DFT results

DFT (r2SCAN) gives Nb3Mo2 in I4/mmm, no. 139 a ΔHf of -0.12 eV/atom.